Computed values

wurtzite AlN [P63mc], interstitial Mn, charge +1; r²SCAN + T-matrix (remark: not checked against measurements; the defect's scattering is probably a little low; a charged defect's resonance can depend on the cell's size); lowest resonant phonon-scattering frequency, sharp or broad, from the scattering phase shifts: 8.2 THz
4H-SiC [P63mc], Mn on Si's site, 4H polytype, quasi-cubic (k) Si site, charge -2, 5 unpaired electrons; r²SCAN + T-matrix (remark: not checked against measurements; the defect's scattering is probably a little low; a charged defect's resonance can depend on the cell's size; leaves out scattering by the defect's spin or reorientation); lowest resonant phonon-scattering frequency, sharp or broad, from the scattering phase shifts: 5.6 THz
ZnInGaO4 [R3m], phosphorus substituting for oxygen (P_O), ordered configuration, O site with Ga_3Zn_1 coordination, -1 charge state; PBEsol (partly with r²SCAN force constants) + T-matrix (remark: not checked against measurements; the defect's scattering is probably a little low; a charged defect's resonance can depend on the cell's size; the real, disordered material conducts heat much less well); lowest resonant phonon-scattering frequency, sharp or broad, from the scattering phase shifts: 1.9 THz
corundum (Al2O3), zirconium substituting for aluminum (Zr_Al), charge state q = 0, spin S = 1/2; PBEsol (partly with r²SCAN force constants) + T-matrix (remark: not checked against measurements; leaves out scattering by the defect's spin or reorientation; sensitive to a small gap between the defect's levels); lowest resonant phonon-scattering frequency, sharp or broad, from the scattering phase shifts: 4.0 THz
Si-I, fluorine in an interstitial position (F_i), net charge -1 e; HSE06 (partly with r²SCAN force constants) + T-matrix (remark: not checked against measurements); lowest resonant phonon-scattering frequency, sharp or broad, from the scattering phase shifts: 2.9 THz
diamond (C), boron in an interstitial position (B_i), net charge +1 e; r²SCAN + T-matrix (remark: not checked against measurements); lowest resonant phonon-scattering frequency, sharp or broad, from the scattering phase shifts: 8.8 THz
wurtzite GaN, fluorine substituting for nitrogen (F_N), net charge +2 e; PBEsol (partly with r²SCAN force constants) + T-matrix (remark: not checked against measurements; the defect's scattering is probably a little low; a charged defect's resonance can depend on the cell's size); lowest resonant phonon-scattering frequency, sharp or broad, from the scattering phase shifts: 3.2 THz
beta-Ga2O3 [C2/m], manganese substituting for gallium (Mn_Ga), Ga_oct site, q = +1, 3 unpaired electrons; PBEsol (partly with r²SCAN force constants) + T-matrix (remark: not checked against measurements; the defect's scattering is probably a little low; a charged defect's resonance can depend on the cell's size; leaves out scattering by the defect's spin or reorientation); lowest resonant phonon-scattering frequency, sharp or broad, from the scattering phase shifts: 7.3 THz
ZB GaAs, tungsten in an interstitial position (W_i), electrically neutral; PBEsol (partly with r²SCAN force constants) + T-matrix (remark: not checked against measurements; from a small supercell, whose images affect the defect strongly; the force constants are rough); lowest resonant phonon-scattering frequency, sharp or broad, from the scattering phase shifts: 1.5 THz
ZB InP, copper in an interstitial position (Cu_i), net charge +1 e; PBEsol (partly with r²SCAN force constants) + T-matrix (remark: not checked against measurements; the defect's scattering is probably a little low; a charged defect's resonance can depend on the cell's size; rough, as an atom is too loosely held to be harmonic); lowest resonant phonon-scattering frequency, sharp or broad, from the scattering phase shifts: 0.82 THz
monoclinic ZrO2 [P21/c], vacancy on O's site, threefold O site, neutral; r²SCAN + T-matrix (remark: not checked against measurements; the change in the bonds probably reaches beyond the atoms calculated; the host's anharmonic force constants fit less well than usual; a lower structure may have been missed; this charge state may not be the stable one); lowest resonant phonon-scattering frequency, sharp or broad, from the scattering phase shifts: 6.8 THz
Ge-I, hydrogen in an interstitial position (H_i), net charge -1 e; r²SCAN + T-matrix (remark: not checked against measurements); lowest resonant phonon-scattering frequency, sharp or broad, from the scattering phase shifts: 4.6 THz
zinc blende GeSi [F-43m], oxygen substituting for germanium (O_Ge), ordered model, defect charge -1, spin with 1 unpaired electron, O moved off site as if an interstitial adjacent to a vacancy; HSE06 (partly with r²SCAN force constants) + T-matrix (remark: not checked against measurements; leaves out scattering by the defect's spin or reorientation; from a small supercell, whose images affect the defect strongly; the real, disordered material conducts heat much less well); lowest resonant phonon-scattering frequency, sharp or broad, from the scattering phase shifts: 3.0 THz
monoclinic HfO2 [P21/c], B on Hf's site, charge +3, B relaxed off the site, like an interstitial beside a vacancy; r²SCAN + T-matrix (remark: not checked against measurements; the defect's scattering is probably a little low; a charged defect's resonance can depend on the cell's size; the host's anharmonic force constants fit less well than usual); lowest resonant phonon-scattering frequency, sharp or broad, from the scattering phase shifts: 2.9 THz
cubic BAs [F-43m], interstitial Fe, charge +1, 3 unpaired electrons; r²SCAN + T-matrix (remark: not checked against measurements; leaves out scattering by the defect's spin or reorientation; rough, as its electronic state depends on the k-points); lowest resonant phonon-scattering frequency, sharp or broad, from the scattering phase shifts: 4.2 THz
wurtzite ZnO, carbon substituting for zinc (C_Zn), relaxed off-site C configuration, +2 charge state; HSE06 (partly with r²SCAN force constants) + T-matrix (remark: not checked against measurements; the defect's scattering is probably a little low; a charged defect's resonance can depend on the cell's size; rough, as an atom is too loosely held to be harmonic); lowest resonant phonon-scattering frequency, sharp or broad, from the scattering phase shifts: 1.2 THz